Computed values

one N atom on free-standing graphene with a 21.8° tilt boundary of pentagons and heptagons, at the top of the permeation barrier
functional: RPBE-D3(0) on r2SCAN+rVV10 geometries
remark: bonds of the sheet break open
total magnetic moment μ_tot (spin contribution): 0.86 μ_B

cleavage of the Mo–O bond by H3PO4 in water for the MoO2(OH)-OMoO2OH cluster model of MoO3, 4 extra explicit H2O, [etchant] = 1 M, incoming ligand coordinates to the metal first
functional: PBE0-D3(BJ)/SMD//B3LYP-D4
remark: this method missed its lab check; the change with temperature is unreliable; the metal has fewer neighbors than in many solids, so may react far more easily than its film; the metal may hold too few waters; ωB97M-V's barriers on metals are below measured ones; forms with a further bridge, which can be much lower, were left out
log10 of the Eyring rate constant per bond (s⁻¹) at 80 °C and 1 M etchant: 7.1
log10 of the Eyring rate constant per bond (s⁻¹) at 160 °C and 1 M etchant: 6.9

amorphous In-Ga-Zn oxide (In:Ga:Zn = 1:1:4), Zn atom (bonded to 4 O; 3.41 Å from the defect) at interstitial H (charge -1; as H on metal; nearest metals Zn at 1.6 Å, Zn at 1.8 Å, Zn at 2.7 Å, Zn at 3.0 Å and Ga at 3.1 Å)
functional: r²SCAN
remark: such values missed their lab check; a learned potential made the glass; usually not the lowest form at this charge
⁶⁷Zn NMR quadrupolar coupling parameter C_Q: -22.1 MHz
EFG asymmetry parameter η: 0.80

amorphous In-Ga-Zn oxide (In:Ga:Zn = 1:3:2), O atom (bonded to 1 In and 2 Ga; 3.86 Å from the defect) at interstitial H (charge -1; as a hydroxyl; nearest metals Zn at 2.4 Å, Zn at 2.4 Å, Zn at 2.4 Å, Ga at 2.6 Å and In at 2.7 Å)
functional: r²SCAN
remark: such values missed their lab check; a learned potential made the glass; metals trap two of the electrons, and in HSE06 such forms are almost never as stable as charge +1; includes a lasting rearrangement of the glass
¹⁷O NMR quadrupolar coupling parameter C_Q: 5.16 MHz
EFG asymmetry parameter η: 0.47

monoclinic hafnia [P21/c], Ti substituting for Hf paired with F substituting for O, O site, CN = 3 (Hf), d_avg = 2.08 Å, M = 0 μB (q = +1), 1 μB (q = 0), metastable at q = 0
functional: HSE06 + one-dimensional multiphonon theory
remark: other routes probably dominate; depends on where the coupling is taken; such values missed their lab check badly, and real capture can be far faster
electron capture cross section by direct multiphonon emission at 300 K for the defect in charge state +1: 1.7e-16 cm²
electron capture cross section by direct multiphonon emission at 150 K for the defect in charge state +1: 1.2e-16 cm²
electron capture cross section by direct multiphonon emission at 450 K for the defect in charge state +1: 3.8e-16 cm²
direct multiphonon electron capture coefficient at 300 K for the defect in charge state +1: 1.6e-09 cm³/s
activation energy of the electron capture cross-section near 300 K, charge state +1: 0.04 eV

stibnite antimony sulfide, Au in an interstitial position
functional: r2SCAN+rVV10 with HSE06 band edges
remark: a lower state may be missing; a charge may not be stable; a further charge may be stable
upper limit of the stable charge-state range: 3 e

4H-silicon carbide [P63mc], vanadium substituting for Si paired with Ga substituting for Si, Si(h) and Si(k) sites, total magnetization 0 μ_B (q = 0) and 1 μ_B (q = -1)
functional: r²SCAN
remark: this method missed its lab check
(0/−) defect level above the top of the valence band: 1.45 eV
(0/−) defect level below the bottom of the conduction band: 1.15 eV

interstitial O near the Al2O3/GaN(0001) interface, 2.2 Å into the GaN from interface 1, the Ga face, (0001), of GaN against Al2O3, bonded to 4 Ga at charge +2, bonded to 3 Ga at charge -2, Fermi level at the VBM of GaN, against O2 molecules
functional: r²SCAN
remark: one site in one model; includes a wider rearrangement of the stack; the defect moves or rebonds away from this site; not checked against measurements
ΔHf (q = +2): -0.63 eV